{"compound": "CICl2F3", "space_group": "Cmce", "method": "r2SCAN+rVV10", "electrons per atom (filled shells, F 2p)": 4.9, "band centre from the valence band top (filled shells, F 2p) [eV]": -6.61}
{"compound": "Y6As3PSe2", "space_group": "C2/m", "method": "DFT-r2SCAN", "electrons per atom (filled shells, Y 4d)": 2.0, "electrons per atom (filled shells, As 4s)": 1.5, "band centre from the Fermi level (filled shells, As 4s) [eV]": -11.29, "electrons per atom (filled shells, As 4p)": 4.0, "band centre from the Fermi level (filled shells, As 4p) [eV]": -3.15, "electrons per atom (filled shells, P 3p)": 4.0}
{"compound": "rhombohedral Sc₃Ni₈Zn", "space_group": "#160", "method": "DFT-r2SCAN", "electrons per atom (filled shells, Sc 3d)": 2.0, "band centre from the Fermi level (filled shells, Sc 3d) [eV]": -2.44, "electrons per atom (filled shells, Ni 3d)": 8.9, "band centre from the Fermi level (filled shells, Ni 3d) [eV]": -2.07, "electrons per atom (filled shells, Zn 3d)": 10, "band centre from the Fermi level (filled shells, Zn 3d) [eV]": -7.40}
{"compound": "tetragonal Ni₃Zn₅", "space_group": "#139", "method": "DFT-r2SCAN", "electrons per atom (filled shells, Ni 3d)": 9.1, "band centre from the Fermi level (filled shells, Ni 3d) [eV]": -1.87, "electrons per atom (filled shells, Zn 3d)": 10, "band centre from the Fermi level (filled shells, Zn 3d) [eV]": -7.74}
{"compound": "monoclinic Tl₃Ce₂NpS₆", "space_group": "#12", "method": "r2SCAN+rVV10", "electrons per atom (filled shells, Tl 6s)": 1.9, "band centre from the valence band top (filled shells, Tl 6s) [eV]": -5.36, "electrons per atom (filled shells, Tl 6p)": 0.9, "electrons per atom (filled shells, Ce 5d)": 1.7, "electrons per atom (filled shells, Ce 4f)": 1.2, "band centre from the valence band top (filled shells, Ce 4f) [eV]": -0.30}
{"compound": "triclinic Ga₂CrS₄", "space_group": "#2", "method": "r2SCAN+rVV10", "electrons per atom (filled shells, Ga 4s)": 1.0, "band centre from the valence band top (filled shells, Ga 4s) [eV]": -9.49, "electrons per atom (filled shells, Ga 4p)": 1.6, "electrons per atom (filled shells, Cr 3d)": 4.8, "band centre from the valence band top (filled shells, Cr 3d) [eV]": -2.46, "electrons per atom (filled shells, S 3p)": 4.6}
{"compound": "tetragonal Y₂FePdC", "space_group": "#123", "method": "DFT-r2SCAN", "electrons per atom (filled shells, C 2p)": 3.5, "band centre from the Fermi level (filled shells, C 2p) [eV]": -2.97}
{"compound": "ScCo2Ga", "space_group": "Fm-3m", "method": "DFT-r2SCAN", "electrons per atom (filled shells, Sc 3d)": 2.1, "band centre from the Fermi level (filled shells, Sc 3d) [eV]": -1.91, "electrons per atom (filled shells, Co 3d)": 7.9, "band centre from the Fermi level (filled shells, Co 3d) [eV]": -1.42, "electrons per atom (filled shells, Ga 4s)": 1.2, "band centre from the Fermi level (filled shells, Ga 4s) [eV]": -6.98}
{"compound": "trigonal PbPaUS₆", "space_group": "#163", "method": "r2SCAN+rVV10", "electrons per atom (filled shells, U 6d)": 2.6, "electrons per atom (filled shells, U 5f)": 2.8, "band centre from the valence band top (filled shells, U 5f) [eV]": -1.28, "electrons per atom (filled shells, S 3p)": 4.4, "band centre from the valence band top (filled shells, S 3p) [eV]": -2.40}
{"compound": "monoclinic Tl₂ZrI₄Cl₂", "space_group": "#12", "method": "r2SCAN+rVV10", "electrons per atom (filled shells, Cl 3p)": 5.4, "band centre from the valence band top (filled shells, Cl 3p) [eV]": -2.65}
{"compound": "orthorhombic Nb₂PdPt₃", "space_group": "#25", "method": "DFT-r2SCAN", "electrons per atom (filled shells, Nb 4d)": 4.1, "band centre from the Fermi level (filled shells, Nb 4d) [eV]": -2.85, "electrons per atom (filled shells, Pd 4d)": 9.2, "band centre from the Fermi level (filled shells, Pd 4d) [eV]": -3.40, "electrons per atom (filled shells, Pt 5d)": 8.9, "band centre from the Fermi level (filled shells, Pt 5d) [eV]": -3.76}
{"compound": "hexagonal EuYSi₄N₇", "space_group": "#186", "method": "DFT-r2SCAN", "electrons per atom (filled shells, Si 3p)": 1.1, "band centre from the valence band top (filled shells, Si 3p) [eV]": -7.40, "electrons per atom (filled shells, N 2p)": 4.4, "band centre from the valence band top (filled shells, N 2p) [eV]": -5.72}
{"compound": "Y2Hf4Al3C3", "space_group": "C2/c", "method": "DFT-r2SCAN", "electrons per atom (filled shells, Y 4d)": 1.9, "band centre from the Fermi level (filled shells, Y 4d) [eV]": -2.40, "electrons per atom (filled shells, Hf 5d)": 2.9, "electrons per atom (filled shells, Al 3p)": 2.4, "band centre from the Fermi level (filled shells, Al 3p) [eV]": -2.47, "electrons per atom (filled shells, C 2p)": 3.3}
{"compound": "trigonal La₆Co₂Pt", "space_group": "#162", "method": "r2SCAN+rVV10", "electrons per atom (filled shells, Pt 5d)": 8.8, "band centre from the Fermi level (filled shells, Pt 5d) [eV]": -4.05}
{"compound": "tetragonal TiNbMoRh", "space_group": "#99", "method": "DFT-r2SCAN", "electrons per atom (filled shells, Ti 3d)": 2.7, "band centre from the Fermi level (filled shells, Ti 3d) [eV]": -2.05, "electrons per atom (filled shells, Nb 4d)": 4.1, "band centre from the Fermi level (filled shells, Nb 4d) [eV]": -2.70, "electrons per atom (filled shells, Mo 4d)": 5.4, "band centre from the Fermi level (filled shells, Mo 4d) [eV]": -2.09}
{"compound": "Hf2IrGe2", "space_group": "C2/m", "method": "DFT-r2SCAN", "electrons per atom (filled shells, Ge 4p)": 3.0, "band centre from the Fermi level (filled shells, Ge 4p) [eV]": -3.98}
{"compound": "ferroelastic K₃Na(SeO₄)₂", "method": "DFT-r2SCAN", "electrons per atom (filled shells, K 3p)": 6.0, "band centre from the valence band top (filled shells, K 3p) [eV]": -10.81, "electrons per atom (filled shells, Se 4p)": 1.4, "band centre from the valence band top (filled shells, Se 4p) [eV]": -4.80, "electrons per atom (filled shells, O 2p)": 5.0, "band centre from the valence band top (filled shells, O 2p) [eV]": -1.69}
{"compound": "Sc3CoGe3", "space_group": "C2/m", "method": "DFT-r2SCAN", "electrons per atom (filled shells, Sc 3d)": 1.9, "band centre from the Fermi level (filled shells, Sc 3d) [eV]": -1.85, "electrons per atom (filled shells, Co 3d)": 8.0, "band centre from the Fermi level (filled shells, Co 3d) [eV]": -1.87, "electrons per atom (filled shells, Ge 4s)": 1.4, "band centre from the Fermi level (filled shells, Ge 4s) [eV]": -9.02}
{"compound": "CaCuF5", "space_group": "P21/c", "method": "DFT-r2SCAN", "electrons per atom (filled shells, Cu 3d)": 8.6, "band centre from the valence band top (filled shells, Cu 3d) [eV]": -3.34, "electrons per atom (filled shells, F 2p)": 5.7, "band centre from the valence band top (filled shells, F 2p) [eV]": -1.93}
{"compound": "tetragonal KBiF₆", "space_group": "#132", "method": "DFT-r2SCAN", "electrons per atom (filled shells, K 3p)": 6.0, "band centre from the valence band top (filled shells, K 3p) [eV]": -8.43, "electrons per atom (filled shells, Bi 6s)": 0.9, "band centre from the valence band top (filled shells, Bi 6s) [eV]": -7.26, "electrons per atom (filled shells, Bi 6p)": 0.8, "band centre from the valence band top (filled shells, Bi 6p) [eV]": -2.91}
{"compound": "orthorhombic PrBO₃", "method": "DFT-r2SCAN", "electrons per atom (filled shells, Pr 5d)": 1.1, "band centre from the valence band top (filled shells, Pr 5d) [eV]": -2.84, "electrons per atom (filled shells, B 2p)": 1.0, "band centre from the valence band top (filled shells, B 2p) [eV]": -4.22, "electrons per atom (filled shells, O 2p)": 4.9, "band centre from the valence band top (filled shells, O 2p) [eV]": -2.46}
{"compound": "triclinic C₂H₈CdN₄O₈Re₂S₂", "space_group": "#2", "method": "r2SCAN+rVV10", "electrons per atom (filled shells, O 2p)": 4.7, "band centre from the valence band top (filled shells, O 2p) [eV]": -3.19, "electrons per atom (filled shells, N 2p)": 4.0, "band centre from the valence band top (filled shells, N 2p) [eV]": -5.59, "electrons per atom (filled shells, H 1s)": 0.5, "band centre from the valence band top (filled shells, H 1s) [eV]": -7.84}
{"compound": "orthorhombic Ba₂Pd₂Bi", "space_group": "#71", "method": "r2SCAN+rVV10", "electrons per atom (filled shells, Bi 6p)": 4.2, "band centre from the Fermi level (filled shells, Bi 6p) [eV]": -2.29}
{"compound": "tetragonal Y₅Ru₂Sn", "space_group": "#140", "method": "DFT-r2SCAN", "electrons per atom (filled shells, Sn 5p)": 3.3, "band centre from the Fermi level (filled shells, Sn 5p) [eV]": -2.18}